LaRhSi₃ (space group I4mm) | PET-MAD-S 1.6 (machine-learned potential) | formation enthalpy: -0.88 eV atom⁻¹
VSnSSe₃ (space group P3m1) | rev-vdW-DF2 | formation enthalpy: -0.49 eV atom⁻¹
CaPd₂Si₂ (space group I4/mmm), at 6 GPa | DFT-LDA | volume: 15.9 Å^3/atom
GeBi2Sb2Se7 (space group P3m1), +1.5% shear strain between [1-100] and [0001] | rev-vdW-DF2 | mean nearest-neighbour (NN) spacing: 2.851 Å | shortest center-to-vertex distance in the Sb coordination polyhedron: 2.815 Å | longest Sb bond length in the first coordination shell: 3.025 Å
K₂La₂Mn₃O₁₀ (space group I4/mmm) | PBE+U | magnetization M: 0.53 μ_B/atom
ordered In₀.₇₅Ga₀.₂₅Se₀.₇₅S₀.₂₅, two-dimensional (2D) nanosheet, -1.5% biaxial strain in its plane | r2SCAN meta-GGA (remark: doubtful) | harmonic mean of the directional hole effective masses: 8.761 m0
CdIn₂Se₄ (space group P4̄2m), +0.5% biaxial strain in the (001) plane | HSE06@PBE | computed VBM–CBM gap: 1.67 eV [measured: unstrained CdIn2Se4 (α, P-42m): band gap 1.55 eV (indirect, photoconductivity)]
ordered Cd₀.₅Hg₀.₅Te (space group P4̄m2), +2% biaxial strain in the (100) plane | r2SCAN meta-GGA | computed minimum direct band gap: 0.171 eV
ordered HgS₀.₈Se₀.₂ (space group R3m) | DFT (PBE) | volume: 27.8 Å^3/atom
Ca₂TiSnO₆ (space group P4/mmm) | optB88-vdW (remark: doubtful) | electron effective mass m*: 0.68 m0
Ag₂CoAl (space group P4/mmm) | DFT (PBEsol) | volume: 14.2 Å^3/atom
HfSe₂ (space group P6₃/mmc) | rev-vdW-DF2 (remark: doubtful) | density of states N(E) averaged over approximately EF ± 0.2 eV: 0.110 states/eV per atom
MgCu₄S₅ (space group R3m) | MACE-MPA-0 (machine-learned potential) | Hill-averaged shear modulus GH: 17.18 GPa | VRH-averaged elastic modulus E: 47.47 GPa | elastic tensor component C11: 96.06 GPa | elastic tensor component C12: 59.30 GPa | elastic tensor component C13: 46.27 GPa | elastic tensor component C33: 104.1 GPa
AlBAs₂ (space group R3m), +1.2% uniaxial strain along [1-100] | DFT (PBE) | volume: 18.8 Å^3/atom
Th₂Cu (space group I4/mcm) | DFT (PBEsol) (remark: doubtful) | density of states N(E) averaged over approximately EF ± 0.2 eV: 1.112 states/eV per atom
ZrVTa2Ti2C6 (space group P3m1), -3% biaxial strain in the (0001) plane | LDA (VWN) | density of states N(E) averaged over approximately EF ± 0.4 eV: 0.305 states/eV per atom